Q: What does r2SCAN on HSE06 geometries give for an Os(Ge) center in rutile germanium oxide (charge 0, spin 1, about D2h symmetry, nucleus: Ge with 6 O at 1.86 to 1.93 Å, 2.93 Å from the atom with the most spin, mean of 2 alike) (remark: the isotropic part lacks core polarization)?
A: The isotropic hyperfine coupling A_iso of the ⁷³Ge nucleus is 5.43 MHz and the anisotropic ⁷³Ge hyperfine coupling constant b (A∥ = a + 2b) is 0.09 MHz.

Task: estimate the DD-PBE0 on HSE06 geometries result for Au on Ge's site in diamond-cubic Ge (Fd-3m) (at the measured lattice, charge -2, spin 1/2, about Cs symmetry, nucleus: Ge with 4 Ge at 2.45 to 2.46 Å, 7.94 Å from the atom with the most spin, mean of 2 alike) (remark: sensitive to the k-mesh; the isotropic part lacks core polarization).
Answer: isotropic hyperfine coupling A_iso of the ⁷³Ge nucleus -8.17 MHz and anisotropic ⁷³Ge hyperfine coupling constant b (A∥ = a + 2b) -1.33 MHz